Q: What does LDA (VWN) give for CsCl-type MnPd (+2% uniaxial strain along [001], other dimensions held)?
A: The total magnetic moment per atom is 0.00 Bohr magnetons per atom.

Task: estimate the PBEsol result for Sr2HfRuO6 (P4/mcc).
Answer: total magnetic moment per atom 0.20 Bohr magnetons per atom

Q: What does PBEsol give for MnCr2O4 (F-43m) (on the lattice of MnAl2O4)?
A: The total magnetic moment per atom is 0.86 Bohr magnetons per atom.
In experiments on unstrained MnCr2O4 (phase not stated), the saturation moment per atom is 0.171 μB (4.2 K, measured at 10 kOe).

Task: estimate the PBE result for MnAu2 (I4/mmm) (+1.5% biaxial strain in the (001) plane).
Answer: total magnetic moment per atom 1.34 Bohr magnetons per atom
Experimentally, unstrained MnAu2 (I4/mmm) has a saturation moment per atom of 1.16 μB (in a saturating field, field-induced ferromagnetic state, above 20 kOe).

Task: estimate the PBE result for PbCrO3 (Pm-3m) (remark: not the ground state).
Answer: total magnetic moment per atom 0.40 Bohr magnetons per atom

Q: What does PBE give for PdRuSi (P-62m)?
A: The total magnetic moment per atom is 0.12 Bohr magnetons per atom.

Q: What does PBEsol give for LiV2O4 (P2_1/m)?
A: The total magnetic moment per atom is 0.43 Bohr magnetons per atom.

Task: estimate the PBEsol result for GdB6 (Pm-3m) (at 2.5 GPa).
Answer: total magnetic moment per atom 0.97 Bohr magnetons per atom

Task: estimate the PBE result for WMnO4 (Cmmm) (on the lattice of CrMnO4).
Answer: total magnetic moment per atom 0.41 Bohr magnetons per atom

Task: estimate the HSE06 result for a free-standing 2D crystal of Ge2MoCrS6 (remark: not the ground state; doubtful).
Answer: total magnetic moment per atom 0.00 Bohr magnetons per atom

Q: What does PBEsol give for Fe5Co4Pd (P4/mmm)?
A: The total magnetic moment per atom is 2.13 Bohr magnetons per atom.

Task: estimate the BLYP result for HfZrMo2O8 (Pmmm).
Answer: total magnetic moment per atom 0.33 Bohr magnetons per atom

Q: What does PBE+U give for ScCrWO6 (P321)?
A: The total magnetic moment per atom is 0.33 Bohr magnetons per atom.

Task: estimate the PBE result for FePtNi2 (P-3m1).
Answer: total magnetic moment per atom 1.08 Bohr magnetons per atom

Task: estimate the PBEsol result for ErS2 (P4/nmm).
Answer: total magnetic moment per atom 0.92 Bohr magnetons per atom

Task: estimate the SCAN result for PdCo2PtGe2 (P-6m2).
Answer: total magnetic moment per atom 0.54 Bohr magnetons per atom

Task: estimate the r²SCANh result for Cs2MnSe2 (Ibam).
Answer: total magnetic moment per atom 1.00 Bohr magnetons per atom

Task: estimate the PBE+U result for olivine LiNiAsO4.
Answer: total magnetic moment per atom 0.00 Bohr magnetons per atom

Q: What does PBEsol+D3(BJ) give for Cu2CdSnO4 (P-3m1) (at 4 GPa)?
A: The total magnetic moment per atom is 0.00 Bohr magnetons per atom.

Task: estimate the r²SCAN result for CoZnGeO4 (Pnma).
Answer: total magnetic moment per atom 0.00 Bohr magnetons per atom

Task: estimate the PBEsol result for Co2PdNi (R-3m) (-1% biaxial strain in the (0001) plane).
Answer: total magnetic moment per atom 1.04 Bohr magnetons per atom

Task: estimate the PBE result for lacunar spinel Mo4AlS8 (F-43m) (+1.5% biaxial strain in the (001) plane).
Answer: total magnetic moment per atom 0.00 Bohr magnetons per atom

Q: What does PBE+U give for Ag2NiGeO4 (Pmm2) (+2% biaxial strain in the (001) plane)?
A: The total magnetic moment per atom is 0.18 Bohr magnetons per atom.

Q: What does PBE give for V4CN3 (Cmmm) (on the lattice of Nb4CN3) (remark: doubtful)?
A: The total magnetic moment per atom is 0.13 Bohr magnetons per atom.